DFT results

* MgSc$_2$Fe in #123, +1% biaxial strain in the (001) plane: DFT (LDA) volume per atom 18 A^3/atom
* Sc3CoPb3Ge2 in P-62m: DFT-PBEsol volume per atom 21 A^3/atom
* W$_3$Ir in #223: DFT (LDA) density of states N(E) averaged over approximately E$_F$ ± 0.2 eV 0.972 states/eV per atom
* V$_4$Zr in #87: PET-OMat-S (machine-learned potential) lowest q = 0 optical phonon frequency ν$_{opt}$ (minus sign if imaginary) 105.2 cm⁻¹